Q: What does r²SCAN+rVV10 give for the etch step (*Si)2SiF2 → the surface without it + SiF2(g) (SiF2 leaving; once the site has reacted with 1 F2) on Si(100) 2×1 with both atoms of every dimer bearing one F (A = 1.18 nm² per surface cell) (remark: the saddle may be that of another motion)?
A: The ZPE correction to the activation energy is -0.10 eV.

Task: estimate the r²SCAN+rVV10 result for the etch step (*O)2SiF2 + CF2(g) → (*O)SiF2-CF2-*O (CF2 inserting into the Si-O back bond; once the site has reacted with 1 HF) on SiO₂(101) (α-cristobalite, 4.9 F/nm²) (1.63 nm² slab model).
Answer: vibrational zero-point correction to ΔE‡ with respect to the pre-reaction adsorption complex 0.04 eV, ZPE correction to the transition-state energy relative to the separated reactants 0.07 eV, zero-point energy correction to the adsorption energy prior to reaction 0.03 eV and ZPE correction to ΔE_rxn (product relative to separated reactants) 0.11 eV